DFT results

Calculations on the reaction Ru(dmbd)(CO)3* → Ru(CO)3* + dmbd* on Ru(0001) precovered with 0.6 dmbd per nm² (1.59 nm² cell, dmbd: 2,3-dimethylbutadiene) with harmonic transition-state theory on r2SCAN+rVV10//rev-vdW-DF2 (remark: the same calculation in rev-vdW-DF2 missed its lab check on clean surfaces' barriers; a ligand is bound by another atom than usual; DFT didn't follow the whole path; may be too fast, as any rise to the separated fragments isn't counted) yield a log10 of the forward rate coefficient in s⁻¹ at 200 °C of -2.1, a log10 of the forward rate coefficient in s⁻¹ at 300 °C of 0.6 and a log10 of the forward rate coefficient in s⁻¹ at 400 °C of 2.5.
Calculations on Cu–H bond cleavage in adsorbed CuH, leaving Cu* and H*, on θ-CuAl$_{2}$(001) with Al termination with harmonic transition-state theory on optB88-vdW//rev-vdW-DF2 (remark: the same calculation in rev-vdW-DF2 missed its lab check on barriers; the surface itself rearranges) yield a log10 of the forward rate coefficient in s⁻¹ at 200 °C of 9.7, a log10 of the forward rate coefficient in s⁻¹ at 300 °C of 10.4 and a log10 of the forward rate coefficient in s⁻¹ at 400 °C of 10.8.
With harmonic transition-state theory on r2SCAN+rVV10//rev-vdW-DF2, we obtain for the surface reaction CH$_{3}$CC_ads → CH$_{2}$CC_ads + H_ads on single-crystal Co(0001) (remark: the same calculation in rev-vdW-DF2 missed its lab check on barriers) a log10 of the forward rate coefficient in s⁻¹ at 200 °C of 6.1, a log10 of the forward rate coefficient in s⁻¹ at 300 °C of 7.2, a log10 of the forward rate coefficient in s⁻¹ at 400 °C of 8.1 and a log10 of the reverse rate constant in s⁻¹ at 300 °C, per site at unit coverages of 8.7.
Calculations on the reaction Ti(Cp)* → Ti* + (Cp)* on Si/Ti-terminated C54-TiSi2(131) (axes a < b < c) with harmonic transition-state theory on rev-vdW-DF2 (remark: this method missed its lab check on barriers; a much lower path may exist) yield a log10 of the forward rate coefficient in s⁻¹ at 200 °C of -4.8, a log10 of the forward rate coefficient in s⁻¹ at 300 °C of -1.7, a log10 of the forward rate coefficient in s⁻¹ at 400 °C of 0.5 and a log10 of the reverse rate constant in s⁻¹ at 300 °C, per site at unit coverages of 4.4.
Calculations on the elementary step Al(CH3)2Cl* + RhCl(PF3)2* → Al(CH3)2Cl2* + Rh(PF3)2* on Al/Rh-terminated RhAl(110) with harmonic transition-state theory on RPBE//rev-vdW-DF2 (remark: only an estimate, as no saddle converged; further bonds break past the saddle) yield a log10 of the forward rate coefficient in s⁻¹ per surface site at 200 °C, for unit coverages of the reactants of -3.8, a log10 of the forward rate coefficient in s⁻¹ per surface site at 300 °C, for unit coverages of the reactants of -0.8, a log10 of the forward rate coefficient in s⁻¹ per surface site at 400 °C, for unit coverages of the reactants of 1.2 and a log10 of the reverse rate constant in s⁻¹ at 300 °C, per site at unit coverages of -7.6.
Calculations on the reaction MoO2Br2* + Si* → MoO2Br* + SiBr* on Si-terminated hexagonal MoSi2(10-11) with harmonic transition-state theory on r2SCAN+rVV10//rev-vdW-DF2 (remark: the same calculation in rev-vdW-DF2 missed its lab check on barriers) yield a log10 of the forward rate coefficient in s⁻¹ per surface site at 200 °C, for unit coverages of the reactants of 1.2, a log10 of the forward rate coefficient in s⁻¹ per surface site at 300 °C, for unit coverages of the reactants of 3.2, a log10 of the forward rate coefficient in s⁻¹ per surface site at 400 °C, for unit coverages of the reactants of 4.5 and a log10 of the reverse rate constant in s⁻¹ at 300 °C, per site at unit coverages of 1.4.
With harmonic transition-state theory on RPBE//rev-vdW-DF2, we obtain for the reaction HiPr-amd* → iPr-amd* + H* on Al/Co-terminated CoAl(110) (HiPr-amd: N,N'-diisopropylacetamidine, iPr-amd: N,N'-diisopropylacetamidinate) (remark: the program warned about an electronic state; the reactant is unbound in this method, so this means little) a log10 of the forward rate coefficient in s⁻¹ at 200 °C of 6.6, a log10 of the forward rate coefficient in s⁻¹ at 300 °C of 7.8 and a log10 of the forward rate coefficient in s⁻¹ at 400 °C of 8.6.
With harmonic transition-state theory on r2SCAN+rVV10//rev-vdW-DF2, we obtain for SiH$_{3}$SiH* → SiH$_{3}$* + SiH* over Ni-terminated δ-Ni$_{2}$Si (100) (b < a < c) (remark: the same calculation in rev-vdW-DF2 missed its lab check on barriers) a log10 of the forward rate coefficient in s⁻¹ at 200 °C of 8.7, a log10 of the forward rate coefficient in s⁻¹ at 300 °C of 9.3, a log10 of the forward rate coefficient in s⁻¹ at 400 °C of 9.8 and a log10 of the reverse rate constant in s⁻¹ at 300 °C, per site at unit coverages of 5.1.
Calculations on Ir(hfac)(CO)$_{2}$* → Ir(CO)$_{2}$* + hfac* on the Ir(211) surface (hfac: hexafluoroacetylacetonate) with harmonic transition-state theory on RPBE//rev-vdW-DF2 yield a log10 of the forward rate coefficient in s⁻¹ at 200 °C of 12.2, a log10 of the forward rate coefficient in s⁻¹ at 300 °C of 12.4, a log10 of the forward rate coefficient in s⁻¹ at 400 °C of 12.5, a log10 of the reverse rate constant in s⁻¹ at 300 °C, per site at unit coverages of 2.0 and a log10 of the reactive sticking probability at 300 °C of 0.0.
With harmonic transition-state theory on optB88-vdW//rev-vdW-DF2, we obtain for Si$_{2}$H$_{6}$(a) → SiH$_{3}$SiH$_{2}$(a) + H(a) on the Mo(110) surface with a preadsorbed fluorine density of 7.1 atoms/nm² (1.12 nm² cell) (remark: the same calculation in rev-vdW-DF2 missed its lab check on clean surfaces' barriers; the layer rearranges into a higher form than its reference, and a lower one may exist; an adsorbate has partly split; an adsorbed state may be short-lived; it may split as it lands; the barrier may be far too high, as the path may not begin at the reactant's lowest pose) a log10 of the forward rate coefficient in s⁻¹ at 200 °C of 10.2, a log10 of the forward rate coefficient in s⁻¹ at 300 °C of 10.9 and a log10 of the forward rate coefficient in s⁻¹ at 400 °C of 11.4.
Calculations on the reaction Ru(cyclo[CH2CHCHCHCHCH])(C6H6)* → Ru(C6H6)* + cyclo[CH2CHCHCHCHCH]* on Ru/Si-terminated CsCl-type RuSi(110) with harmonic transition-state theory on rev-vdW-DF2 (remark: this method missed its lab check on barriers) yield a log10 of the forward rate coefficient in s⁻¹ at 200 °C of 3.4, a log10 of the forward rate coefficient in s⁻¹ at 300 °C of 5.4, a log10 of the forward rate coefficient in s⁻¹ at 400 °C of 6.7 and a log10 of the reverse rate constant in s⁻¹ at 300 °C, per site at unit coverages of -6.1.
Calculations on the reaction cyclo[C(CH3)CH2CH2CHCH]* → MeCpH* + H* on Rh(211) (MeCpH: 1-methylcyclopentadiene) with harmonic transition-state theory on RPBE//rev-vdW-DF2 yield a log10 of the forward rate coefficient in s⁻¹ at 200 °C of 9.9, a log10 of the forward rate coefficient in s⁻¹ at 300 °C of 10.4, a log10 of the forward rate coefficient in s⁻¹ at 400 °C of 10.7 and a log10 of the reverse rate constant in s⁻¹ at 300 °C, per site at unit coverages of 6.8.
With harmonic transition-state theory on r2SCAN+rVV10//rev-vdW-DF2, we obtain for CH$_{2}$C(a) → CH$_{2}$(a) + C(a) on TiAl(110) (γ phase, Al-terminated) (remark: the same calculation in rev-vdW-DF2 missed its lab check on barriers; the slab's lower magnetic state isn't used) a log10 of the forward rate coefficient in s⁻¹ at 200 °C of -1.2, a log10 of the forward rate coefficient in s⁻¹ at 300 °C of 1.2, a log10 of the forward rate coefficient in s⁻¹ at 400 °C of 2.9 and a log10 of the reverse rate constant in s⁻¹ at 300 °C, per site at unit coverages of -2.3.
Calculations on SiCl$_{3}$I_ad → SiCl$_{3}$_ad + I_ad on RhSi(011) (MnP-type, Si-terminated, axes b < a < c) with harmonic transition-state theory on RPBE//rev-vdW-DF2 (remark: only an estimate, as no saddle converged; the reactant is unbound in this method, so this means little) yield a log10 of the forward rate coefficient in s⁻¹ at 200 °C of 8.2, a log10 of the forward rate coefficient in s⁻¹ at 300 °C of 9.0 and a log10 of the forward rate coefficient in s⁻¹ at 400 °C of 9.6.
Calculations on the elementary step H$_{2}$* → 2H* on the Cu(111) surface with harmonic transition-state theory on r2SCAN+rVV10//rev-vdW-DF2 (remark: the same calculation in rev-vdW-DF2 missed its lab check on barriers) yield a log10 of the forward rate coefficient in s⁻¹ at 200 °C of 7.1, a log10 of the forward rate coefficient in s⁻¹ at 300 °C of 7.5, a log10 of the forward rate coefficient in s⁻¹ at 400 °C of 7.7, a log10 of the reverse rate constant in s⁻¹ at 300 °C, per site at unit coverages of 5.4 and a log10 of the reactive sticking probability at 300 °C of -3.6.
With harmonic transition-state theory on RPBE//rev-vdW-DF2, we obtain for the Langmuir–Hinshelwood step Al(CH$_{3}$)$_{2}$* + Ti(N(CH$_{3}$)$_{2}$)2Cl$_{2}$* → Al(CH$_{3}$)$_{2}$Cl* + Ti(N(CH$_{3}$)$_{2}$)2Cl* on the Al-terminated Al$_{3}$Ti(110) facet (remark: further bonds break past the saddle) a log10 of the forward rate coefficient in s⁻¹ per surface site at 200 °C, for unit coverages of the reactants of 4.9, a log10 of the forward rate coefficient in s⁻¹ per surface site at 300 °C, for unit coverages of the reactants of 6.2 and a log10 of the forward rate coefficient in s⁻¹ per surface site at 400 °C, for unit coverages of the reactants of 7.1.
Calculations on fluorine transfer from adsorbed TaNF$_{4}$ to the N-terminated ε-TaN(10$\bar{1}$1) surface to form adsorbed TaNF$_{3}$ with harmonic transition-state theory on rev-vdW-DF2 (remark: this method missed its lab check on barriers) yield a log10 of the forward rate coefficient in s⁻¹ at 200 °C of 10.2, a log10 of the forward rate coefficient in s⁻¹ at 300 °C of 10.6, a log10 of the forward rate coefficient in s⁻¹ at 400 °C of 11.0 and a log10 of the reverse rate constant in s⁻¹ at 300 °C, per site at unit coverages of 0.9.
Calculations on the reaction CH2CC* → CHCC* + H* on Ni(111) with harmonic transition-state theory on RPBE//rev-vdW-DF2 yield a log10 of the forward rate coefficient in s⁻¹ at 200 °C of 2.8, a log10 of the forward rate coefficient in s⁻¹ at 300 °C of 4.6, a log10 of the forward rate coefficient in s⁻¹ at 400 °C of 5.8 and a log10 of the reverse rate constant in s⁻¹ at 300 °C, per site at unit coverages of 6.7.
With harmonic transition-state theory on optB88-vdW//rev-vdW-DF2, we obtain for CNH$_{2}$* → CNH* + H* on Si/Ti-terminated Ti$_{5}$Si$_{3}$(0001) (remark: the same calculation in rev-vdW-DF2 missed its lab check on barriers; the program warned about an electronic state; the barrier may be too low, as DFT didn't follow the whole path) a log10 of the forward rate coefficient in s⁻¹ at 200 °C of 6.3, a log10 of the forward rate coefficient in s⁻¹ at 300 °C of 7.5, a log10 of the forward rate coefficient in s⁻¹ at 400 °C of 8.5 and a log10 of the reverse rate constant in s⁻¹ at 300 °C, per site at unit coverages of -5.7.
Calculations on the reaction Ti(NH3)Br* → Ti(NH2)Br* + H* on N/Ti-terminated TiN(100) with harmonic transition-state theory on optB88-vdW//rev-vdW-DF2 (remark: the same calculation in rev-vdW-DF2 missed its lab check on barriers) yield a log10 of the forward rate coefficient in s⁻¹ at 200 °C of 8.4, a log10 of the forward rate coefficient in s⁻¹ at 300 °C of 8.9, a log10 of the forward rate coefficient in s⁻¹ at 400 °C of 9.3 and a log10 of the reverse rate constant in s⁻¹ at 300 °C, per site at unit coverages of 0.5.
Calculations on the reaction CH3N(CH)CH2* → CH3NCH* + CH2* on Al/Ir-terminated IrAl(110) with harmonic transition-state theory on RPBE//rev-vdW-DF2 yield a log10 of the forward rate coefficient in s⁻¹ at 200 °C of -0.7, a log10 of the forward rate coefficient in s⁻¹ at 300 °C of 1.6, a log10 of the forward rate coefficient in s⁻¹ at 400 °C of 3.3 and a log10 of the reverse rate constant in s⁻¹ at 300 °C, per site at unit coverages of 4.4.
Calculations on surface decomposition of SiH$_{3}$* to SiH$_{2}$* + H* on the Si termination of TaSi$_{2}$(10$\bar{1}$2) with harmonic transition-state theory on optB88-vdW//rev-vdW-DF2 (remark: the same calculation in rev-vdW-DF2 missed its lab check on barriers) yield a log10 of the forward rate coefficient in s⁻¹ at 200 °C of 10.0, a log10 of the forward rate coefficient in s⁻¹ at 300 °C of 10.5, a log10 of the forward rate coefficient in s⁻¹ at 400 °C of 10.9 and a log10 of the reverse rate constant in s⁻¹ at 300 °C, per site at unit coverages of 8.9.
Calculations on the reaction CH2* → CH* + H* on Si-terminated ZrSi2(021) (axes c < a < b) with harmonic transition-state theory on RPBE//rev-vdW-DF2 yield a log10 of the forward rate coefficient in s⁻¹ at 200 °C of 4.7, a log10 of the forward rate coefficient in s⁻¹ at 300 °C of 6.1, a log10 of the forward rate coefficient in s⁻¹ at 400 °C of 7.1 and a log10 of the reverse rate constant in s⁻¹ at 300 °C, per site at unit coverages of 3.0.
Calculations on AlH(CH$_{3}$)Cl* → AlHCl* + CH$_{3}$* on Al-terminated RuAl(100) with harmonic transition-state theory on r2SCAN+rVV10//rev-vdW-DF2 (remark: the same calculation in rev-vdW-DF2 missed its lab check on barriers) yield a log10 of the forward rate coefficient in s⁻¹ at 200 °C of -3.5, a log10 of the forward rate coefficient in s⁻¹ at 300 °C of -0.7, a log10 of the forward rate coefficient in s⁻¹ at 400 °C of 1.4, a log10 of the reverse rate constant in s⁻¹ at 300 °C, per site at unit coverages of 6.2 and a log10 of the reactive sticking probability at 300 °C of 0.0.
Calculations on the splitting of surface-bound SiH$_{2}$CH$_{3}$ into surface-bound CH$_{3}$ and SiH$_{2}$ on the Si-terminated (210) face of HfSi (b shortest, a longest) with harmonic transition-state theory on rev-vdW-DF2 (remark: this method missed its lab check on barriers; the barrier may be far too high, as the path may not begin at the reactant's lowest pose) yield a log10 of the forward rate coefficient in s⁻¹ at 200 °C of 0.4, a log10 of the forward rate coefficient in s⁻¹ at 300 °C of 2.6, a log10 of the forward rate coefficient in s⁻¹ at 400 °C of 4.1 and a log10 of the reverse rate constant in s⁻¹ at 300 °C, per site at unit coverages of 8.3.
With harmonic transition-state theory on RPBE//rev-vdW-DF2, we obtain for the reaction SiH2Cl2* → SiH2Cl* + Cl* on Si-terminated Mo5Si3(110) (remark: it probably has a faster way to split) a log10 of the forward rate coefficient in s⁻¹ at 200 °C of 0.1, a log10 of the forward rate coefficient in s⁻¹ at 300 °C of 2.3, a log10 of the forward rate coefficient in s⁻¹ at 400 °C of 3.9, a log10 of the reverse rate constant in s⁻¹ at 300 °C, per site at unit coverages of -4.2 and a log10 of the reactive sticking probability at 300 °C of -10.4.
Calculations on the reaction CH2* + O* → CH* + OH* on W(110) with harmonic transition-state theory on RPBE//rev-vdW-DF2 yield a log10 of the forward rate coefficient in s⁻¹ per surface site at 200 °C, for unit coverages of the reactants of 1.1, a log10 of the forward rate coefficient in s⁻¹ per surface site at 300 °C, for unit coverages of the reactants of 3.2, a log10 of the forward rate coefficient in s⁻¹ per surface site at 400 °C, for unit coverages of the reactants of 4.7 and a log10 of the reverse rate constant in s⁻¹ at 300 °C, per site at unit coverages of 6.7.
With harmonic transition-state theory on rev-vdW-DF2, we obtain for the dissociation step *CH$_{3}$C(CH$_{3}$)NCCH$_{2}$ → *CH$_{3}$C(CH$_{3}$)NC + *CH$_{2}$ on the (111) facet of NiSi terminated by both Ni and Si (remark: this method missed its lab check on barriers) a log10 of the forward rate coefficient in s⁻¹ at 200 °C of 5.6, a log10 of the forward rate coefficient in s⁻¹ at 300 °C of 7.0, a log10 of the forward rate coefficient in s⁻¹ at 400 °C of 7.9 and a log10 of the reverse rate constant in s⁻¹ at 300 °C, per site at unit coverages of 3.7.
With harmonic transition-state theory on rev-vdW-DF2, we obtain for the reaction Al(N(CH3)2)Cl* → AlCl* + N(CH3)2* on Al/Ni-terminated NiAl(110) (remark: this method missed its lab check on barriers) a log10 of the forward rate coefficient in s⁻¹ at 200 °C of 2.4, a log10 of the forward rate coefficient in s⁻¹ at 300 °C of 4.3, a log10 of the forward rate coefficient in s⁻¹ at 400 °C of 5.7 and a log10 of the reverse rate constant in s⁻¹ at 300 °C, per site at unit coverages of 11.6.
Calculations on CCHCHCHC* → CHCHC* + CHC* on Al-terminated Al$_{3}$Ta(110) with harmonic transition-state theory on RPBE//rev-vdW-DF2 yield a log10 of the forward rate coefficient in s⁻¹ at 200 °C of -4.7, a log10 of the forward rate coefficient in s⁻¹ at 300 °C of -1.6, a log10 of the forward rate coefficient in s⁻¹ at 400 °C of 0.6 and a log10 of the reverse rate constant in s⁻¹ at 300 °C, per site at unit coverages of 2.1.
Calculations on the reaction Co(CH2CHCH2)(CO)3* + H* → Co(CO)3* + CH3CHCH2* on Co/Si-terminated CoSi(100) with harmonic transition-state theory on r2SCAN+rVV10//rev-vdW-DF2 (remark: the same calculation in rev-vdW-DF2 missed its lab check on barriers; the energy of spin polarization is rev-vdW-DF2's; the saddle is only one stage's, and another may be higher; DFT didn't follow the whole path; the slab's lower magnetic state isn't used) yield a log10 of the forward rate coefficient in s⁻¹ per surface site at 200 °C, for unit coverages of the reactants of 3.7, a log10 of the forward rate coefficient in s⁻¹ per surface site at 300 °C, for unit coverages of the reactants of 5.5 and a log10 of the forward rate coefficient in s⁻¹ per surface site at 400 °C, for unit coverages of the reactants of 6.8.